Calculated properties

ScNi2Ga (Cmcm, orthorhombic) by DFT (r2SCAN) (remark: doubtful: it includes the strain energy of another functional's geometry) => formation energy -0.51 eV/atom